## MgNi₃O₆ in No. 146
r²SCAN+U results
cell volume per atom: 9.2 Å3/atom

## Gd₂MgZn in No. 225
r²SCAN results
magnetic moment per atom: 3.92 μ_B/atom